## Si0.5Ge0.5(100) with every Si–Ge dimer saturated by OH (on Si) and H (on Ge), adjacent dimers in a row oppositely oriented, Cl atom (bonded to Si of the surface) of reacted Cl2 (split into Cl (on Ge) and Cl (on Si)), coverage 0.82 per nm²
r²SCAN+rVV10 results
remark: one random arrangement of the alloy; other products may be lower
d(Cl–Si_surf): 2.08 Å
vertical distance above the highest heavy atom of the adsorbate-free surface: -0.1 Å

## clean h-La2O3(0001) surface, Cl atom (in Cl4Si2; bonded to Si; one of 2 alike) of reacted Si2Cl6 (split into Cl4Si2 (on La and O) and 2 × Cl (on La)), coverage 0.83 per nm²
r²SCAN+rVV10 results
remark: other products may be lower
chlorine–silicon bond length: 2.03 Å
vertical distance above the highest heavy atom of the adsorbate-free surface: 3.6 Å

## bare InP(110), Cl atom (in Cl3Si; bonded to Si; one of 3 alike) of reacted SiCl4 (split into Cl3Si (on P) and Cl (on In)), coverage 0.68 per nm²
r²SCAN+rVV10 results
remark: other products may be lower
chlorine–silicon bond length: 2.07 Å
vertical distance above the highest heavy atom of the adsorbate-free surface: 1.6 Å